Simulation summary

r²SCAN+rVV10 with HSE06 band edges run on MoSe2 on PbI2 finished: conduction band discontinuity ΔEc (positive if higher in MoSe₂) = 0.434 eV
r²SCAN+rVV10 run on Pnnm OsP2(010) on P42/mnm SnO2(100) finished: work of interfacial separation = 2.05 J m-2, shortest nearest-neighbour distance across the interface = 1.56 Å, interface dipole Δ = -0.900 eV
DFT (r2SCAN) run on As-doped Pt at 750 K finished: most negative segregation energy = -1.46 eV, solute-induced volume change ΔV per solute atom = 1.21 Å³
r²SCAN+rVV10 run on P63/mmc SrCuAs(0001) on I4/mmm Sr4As2O(101), fit 2 finished: work of interfacial separation = 1.21 J m-2, shortest nearest-neighbour distance across the interface = 2.86 Å, interface dipole Δ = 0.207 eV